1. H-covered In0.5Ga0.5P(001) 2×2 surface, band of the Zn-C stretch of CH3 bonded to Zn (one mode per cell) at the reacting site after the step Zn(CH3)2(g) + H* → ZnCH3* + CH4(g) (at a surface P atom; with one H on each dimer), A_cell = 1.3 nm²: r2SCAN+rVV10 (remark: the product may have lower forms) harmonic wavenumber 588 cm-1, harmonic wavenumber with D in place of H 539 cm-1
2. antipolar orthorhombic (Pbca) HfO2 with Ca on 6.25% of the cation sites and Nb on 12.5% of the cation sites, stress-free, one quasi-random Hf26Nb4Ca2O64 cell: LDA (remark: not checked against measurements) energy relative to the polar Pca21 phase -16.2 meV per formula unit
3. volume diffusion of Mg in BCC Mo: RPBE (remark: the same calculation in r2SCAN missed its lab check) migration barrier of the pair of substitutional Mg and a vacancy on Mo sites 1.24 eV
4. wurtzite GaN [P63mc], Ca on Ga's site, charge 0, spin 1/2, about Cs symmetry, nucleus: Ga with 4 N at 1.93 to 1.95 Å, 4.67 Å from the atom with the most spin, mean of 2 alike: DD-PBE0 on HSE06 geometries (remark: the isotropic part lacks core polarization) isotropic ⁶⁹Ga hyperfine coupling a -8.13 MHz, axial ⁶⁹Ga hyperfine coupling b (A∥ = a + 2b) 3.23 MHz
5. amorphous SiO2/amorphous InGaZnO4 heterostructure, O vacancy with added S (charge 0; 1.5 Å into the amorphous InGaZnO4 from the interface; nearest its centre are S at 0.0 Å, In at 2.5 Å and In at 2.5 Å) in a stack: PBEsol on HSE06 geometries (remark: atoms' shifts narrowly missed their lab check; one small model of the interface) initial-state O 1s binding-energy shift caused by the defect (mean over 2 atoms 3.5 Å from the defect's centre) 0.01 eV, initial-state Ga 2p binding-energy shift caused by the defect (one atom 3.6 Å from the defect's centre) -0.08 eV
6. baddeleyite-type hafnium dioxide, Sn–Sn complex (Sn_Hf–Sn_Hf), charge -2, atom: O with 2 Sn at 1.98 to 2.17 Å and 1 Hf at 2.06 Å, 2.0 Å from the defect: PBEsol ΔSCF on r2SCAN geometries (remark: such values missed their lab check) core-level O 1s binding-energy shift (relative to the same site in the perfect crystal) -0.58 eV, core-level O 1s binding-energy shift (relative to the mean over O's sites in the perfect crystal) -0.81 eV
7. fluorite calcium fluoride, Ca vacancy (V_Ca), total magnetic moment 1 μB for q = +1 and 0 μB for q = 0: HSE06 (remark: one vibration describes it poorly; from an extrapolated curve; such values missed their lab check) Huang Rhys factor (charge +1, from the geometry of charge 0) 37
8. CH2CHCCH(a) → CHCHCCH(a) + H(a) on the Ir(100) facet: rev-vdW-DF2 (remark: this method missed its lab check) activation barrier from the adsorbed reactant 0.30 eV, energy of the transition state relative to the gas-phase reactant -4.23 eV
9. β-silicon nitride [P6_3/m, #176], Hf–Al complex (Hf_Si–Al_Si), charge 0, spin 1/2, about Cs symmetry, nucleus: Si with 4 N at 1.71 to 1.72 Å, 1.72 Å from the atom with the most spin: HSE06 net spin on the atom (in its Voronoi cell) 0.005 electrons, net s spin on the atom (in its PAW sphere) -0.003 electrons, net p spin on the atom (in its PAW sphere) -0.006 electrons, net d spin on the atom (in its PAW sphere) 0.008 electrons
10. amorphous gallium-zinc oxide (1:5 Ga:Zn), O atom (bonded to 1 Ga and 2 Zn at 1.85 to 2.05 Å), pristine, quenched model 4: LAK on r2SCAN geometries (remark: such values missed their lab check; a learned potential made the glass) quadrupole coupling C_Q of ¹⁷O 3.82 MHz
11. hydroxylated wurtzite ZnO(0001), with 5.6 bridging OH per nm², C atom (in C3H10NOSn; bonded to 3 H and Sn) of the adsorbed product of the step O-SnMe(NMe2)2* + H2O → O-SnMe(NMe2)(OH)* + HNMe2 (earlier: SnMe(NMe2)3 binds at O-H and loses NMe2 as HNMe2), coverage 0.92 per nm²: HSE06 ΔSCF on r2SCAN+rVV10 geometries (remark: its lab check passed, but had no case like this; the slab has an unscreened polarization field; the slab's own field lowers the top's lines by roughly 0.2 eV against the substrate's; the product may have lower forms) core-level C 1s binding energy (from the vacuum level of the adsorbate-free surface, calibrated to one measured line) 287.81 eV
12. InAl3As4 [P-43m, #215], Ti interstitial defect (Ti_i), ordered alloy, under the most favorable growth conditions for the defect, Δμ_Ti = -1.36 eV relative to the elemental phase: r2SCAN with HSE06 band edges (remark: a lower state may be missing; not checked against measurements) formation energy with Fermi level at valence band top (charge +2) 0.98 eV, formation energy with Fermi level at valence band top (charge +1) 1.66 eV, formation energy with Fermi level in mid gap 2.74 eV
13. Nb4N3 [I4/mmm, #139], F interstitial defect (F_i), lowest-energy site, F kicks out N and occupies its site, F coordinated by 6 Nb and 6 N, host N displaced off-lattice, F referenced to HF with H2 as by-product: r²SCAN (remark: not checked against measurements; the lowest interstitial has a host atom off its site, which may take a high barrier to reach) solution energy (without zero-point energy) 1.67 eV, solution energy (with zero-point energy) 1.60 eV
14. beta-Ga2O3 [C2/m], S on O's site next to a vacancy of Ga, on the Ga site with 4 O neighbours at a mean 1.84 Å and the O site with 3 Ga neighbours at a mean 1.87 Å, net spin 0 μB at charge +3 and 1 μB at charge +2: HISS (remark: it has rearranged away from the named sites; the same atoms are lower as another defect; one charge is never the lowest (negative U); such values missed their lab check) vertical photoionization energy (electron release from charge +2) 3.01 eV
15. α-Ga2O3 (R-3c) doped with Sn on 3.12% of the Ga sites (1.3×10²¹ cm⁻³), periodic neutral impurities, r2SCAN lattice of the undoped host, spin-orbit coupling neglected: LAK on r2SCAN geometries (remark: not checked against measurements) Fermi level above the conduction band edge (undoped host with as many electrons in jellium) 1.261 eV
16. amorphous In-Ga oxide (In:Ga = 2:1), O atom (bonded to 1 In and 2 Ga at 1.82 to 2.04 Å), defect-free, quenched sample 7: LAK on r2SCAN geometries (remark: such values missed their lab check; a learned potential made the glass) quadrupole coupling C_Q of ¹⁷O 5.30 MHz